a mean-field microkinetic model on r2SCAN+rVV10//rev-vdW-DF2 (worse than guessing on published processes) run on thermal ALD of IrSi on Si-terminated IrSi(011) (b < a < c) using Ir(acac)(CO)2 followed by SiH2Cl2, doses: 10 Pa for 2 s then 100 Pa for 10 s, with 5 s purges, acac: acetylacetonate (remark: this model missed its lab check; growth from the precursor alone may be false; the precursor already loosens a ligand as it lands; the model has no sink for the precursor's carbon, so any that stays limits growth; some by-products' volatility is assumed; saturation is unsure, as dense layers rebuild the surface; self-limited growth, with solid SiO2 favoured; the cycles swing, perhaps falsely, and their mean is taken) finished: net GPC (Ir, 400 °C) = 1.4 atoms/nm², net GPC (Si, 400 °C) = 1.4 atoms/nm²
a mean-field microkinetic model on r2SCAN+rVV10//rev-vdW-DF2 (worse than guessing on published processes) run on thermal ALD of Ir on Ir(111) from Ir(C2H4)2(acac), then O2, then CH3OH, doses: 10 Pa for 2 s then 100 Pa for 10 s then 100 Pa for 10 s, with 5 s purges, acac: acetylacetonate (remark: this model missed its lab check; depends on steps whose barriers are unknown; the model has no sink for the precursor's carbon, so any that stays limits growth; self-limited growth, with solid C favoured) finished: net GPC (Ir, 200 °C) = 0.28 atoms/nm²